DFT results

Task: estimate the r2SCAN meta-GGA result for GdBaSi4N7 (P6_3mc, #186).
Answer: number of electrons in occupied 3p states per Si atom 1.1, occupied Si 3p band center relative to the valence band maximum -4.87 eV, number of electrons in occupied 2p states per N atom 4.5 and occupied N 2p band center relative to the valence band maximum -3.19 eV